First-principles data

- Eu3AsCl3 (Pm-3m): r²SCAN+rVV10 elastic shear modulus 26.1 GPa, elastic modulus (E) 64 GPa